{"compound": "Sc3BBi", "space_group": "Pm-3m", "method": "DFT-PBEsol", "ρ_calc [g/cc]": 5.944, "mean nearest-neighbour distance [Å]": 2.505, "lattice parameter a [Å]": 4.627, "mean bond length between the Bi site and its 12 nearest neighbours [Å]": 3.272}
{"compound": "Pb2HfSnO6", "space_group": "P4/mmm", "system": "at 4 GPa", "method": "DFT-PBEsol", "average volume per atom [Å³/atom]": 13}
{"compound": "WTaAs2Cl2", "space_group": "P-6m2", "system": "P = 8 GPa", "method": "PBE+D3(BJ)", "N(E) within ~0.2 eV of E_F [states/eV per atom]": 0.476}
{"compound": "alpha-bismuth iron oxide", "system": "ε_biax = +1.5% in the (0001) plane, all other strains zero", "method": "DFT-PBEsol", "calculated smallest direct gap [eV]": 0.909}
{"compound": "ZnMgO2", "space_group": "R3m", "method": "DFT-r2SCAN", "remark": "doubtful: it includes the strain energy of another functional's geometry", "ΔE_f [eV per atom]": -2.3}
{"compound": "WTe2 (tungsten(IV) telluride)", "system": "sheet", "method": "PET-MAD-S 1.6+D3(BJ) (machine-learned potential)", "lowest optical phonon frequency at Γ (imaginary shown as negative) [cm^-1]": 110.8}
{"compound": "CoCu5Sn6", "space_group": "P-3m1", "method": "DFT-PBE", "average volume per atom [Å³/atom]": 19}
{"compound": "BiAgCl4", "system": "sheet, keeping the NaBiCl4 lattice", "method": "DFT-PBEsol", "EA [eV]": 4.7}
{"compound": "SrFe2SnO6", "space_group": "P4/mmm", "method": "DFT-PBE", "ΔE_f [eV per atom]": -1.5}
{"compound": "Mn2CaPAs", "space_group": "P3m1", "system": "P = 4 GPa", "method": "DFT-PBE", "remark": "doubtful", "shortest P–neighbor distance in the first coordination shell [Å]": 2.277, "largest P–ligand distance in the first coordination shell [Å]": 2.415}
{"compound": "ZrMg2SiO6", "space_group": "R3", "method": "PBE+U", "electron band mass [m_e]": 0.96}
{"compound": "Al3Sc5N8", "space_group": "R-3m", "system": "-3% [1-100] uniaxial strain", "method": "SevenNet-l3i5+D3(BJ) (machine-learned potential)", "strain energy per atom [meV atom⁻¹]": 9.204, "applied uniaxial stress (σ > 0 for tension) [GPa]": -10.27}